Q: What does PBEsol give for a neutral Au vacancy (next to 4 In and 4 Sn) in Au3In4Sn2 (space group I-4m2, No. 119) (45-atom supercell, referenced to the pure elements) (remark: doubtful)?
A: The formation energy E_f is 0.99 eV.

Task: estimate the r²SCAN+rVV10 result for a Mn substitutional in body-centered cubic niobium (1 out of 54).
Answer: near-Fermi-level density of states (DOS, window half-width ≈ 0.4 eV) 1.303 states/eV per atom

Task: estimate the r²SCAN+rVV10 result for a neutral S vacancy (site 4 of 4) in W3MoS4Se2Te2 (space group P3m1, No. 156) (supercell of 36 atoms).
Answer: average outward displacement of the defect's nearest neighbors -0.007 angstrom and largest displacement of a host atom 0.079 angstrom

Task: estimate the HSE12s result for SrMgZn2Ge2(11-20) surface (space group P-3m1, No. 164) (film 4.3 angstroms in thickness) (remark: doubtful: it includes the strain energy of another functional's geometry).
Answer: E_surf 0.71 J/m2